Calculated properties

PBEsol run on cubic cobalt monoaluminide in Pm-3m, C atoms dispersed at random in the lattice interstices, 11.8 per 100 lattice sites, begun with parallel moments (remark: a cell changed shape, which a film might not allow; not fully relaxed) finished: mean size of an atom's magnetic moment = 0.15 μB, largest size of an atom's magnetic moment = 0.79 μB
PBEsol run on orthorhombic dicobalt silicide in Pnma, randomly distributed Si vacancies, 12.0 per 100 lattice sites, or 36% of the Si sites, begun with parallel moments (remark: any ferromagnetism of this host is weak, and may not be real; the lattice partly rebuilt itself on relaxing; a cell changed shape, which a film might not allow; not fully relaxed) finished: mean size of an atom's magnetic moment = 0.74 μB, largest size of an atom's magnetic moment = 1.76 μB
r2SCAN on PBEsol geometries run on Al in Fm-3m, randomly placed Co atoms on Al sites, 12.0 per 100 lattice sites, begun with parallel moments (remark: this functional tends to overestimate metals' moments) finished: mean size of an atom's magnetic moment = 0.03 μB, largest size of an atom's magnetic moment = 0.78 μB
PBEsol run on cubic cobalt disilicide in Fm-3m, random distribution of Co on the Si sublattice, 2.9 per 100 lattice sites, or 4% of the Si sites, begun with parallel moments finished: mean size of an atom's magnetic moment = 0.03 μB, largest size of an atom's magnetic moment = 0.99 μB
r2SCAN on PBEsol geometries run on cubic copper in Fm-3m, random distribution of Mo on the Cu sublattice, 2.9 per 100 lattice sites, begun with parallel moments (remark: this functional tends to overestimate metals' moments; relaxed without spin) finished: mean size of an atom's magnetic moment = 0.00 μB, largest size of an atom's magnetic moment = 0.40 μB